{"compound": "oxygen vacancy near the a-La2O3/a-HfO2 interface", "system": "site in the amorphous La2O3 film, 5.7 Å off interface 1, CN = 4 (La)", "method": "TASK", "remark": "one site in one model; a metastable level in HSE06; the defect moves or rebonds away from this site; a nearby site is lower; a lower state of another sort isn't counted; not converged with the cell's size; a lower structure may be missing; the same calculation in HSE06 missed its lab check", "+2/+1 CTL referenced to the VBM of amorphous La2O3 [eV]": 3.74}